DFT results

Q: What does MACE-MPA-0 (machine-learned potential) give for the strontium tin arsenide SrSn2As2 in No. 166 ((0001) plane strained biaxially by -1.6%)?
A: The strain energy is 3.190 meV per atom and the average in-plane stress (σxx + σyy)/2 (tensile > 0) is -1.133 GPa.

Q: What does SevenNet-l3i5+D3(BJ) (machine-learned potential) give for CsSrCl3 in Cmcm (-0.75% biaxial strain in the (100) plane)?
A: The strain energy is 0.500 meV per atom and the average in-plane stress (σxx + σyy)/2 (tensile > 0) is -0.320 GPa.

Q: What does PET-OMat-S (machine-learned potential) give for delafossite LuAgO2 (uniaxial strain ε = +0.5% along [11-20])?
A: The strain energy is 0.181 meV per atom and the uniaxial normal stress (compression negative) is 0.763 GPa.

Q: What does PET-MAD-S 1.6 (machine-learned potential) give for the titanium tin selenide TiSnSe4 in No. 74 ((001) plane strained biaxially by -2.25%)?
A: The strain energy is 5.731 meV per atom and the average in-plane stress (σxx + σyy)/2 (tensile > 0) is -1.721 GPa.